{"compound": "Ba-Mg-Au compound BaMg2Au", "space_group": "Cmcm, #63", "system": "(001)-oriented surface, 16.8 Å slab", "method": "DFT (r2SCAN)", "work function [eV]": 3.20}
{"compound": "BaSbAsO6", "space_group": "P312, #149", "method": "hybrid DFT (HSE06)", "computed smallest direct gap [eV]": 5.205}
{"compound": "PdAu3Al", "space_group": "C2/m", "method": "DFT (r2SCAN)", "energy of formation [eV/atom]": -0.33}
{"compound": "cesium zinc tin telluride Cs2ZnSnTe4", "space_group": "I-42m, #121", "system": "point defect Ga_{Sn}, site fraction 1/4", "method": "DFT (r2SCAN)", "computed widest gap near the Fermi level [eV]": 1.140, "computed gap between filled and empty levels [eV]": 0.000}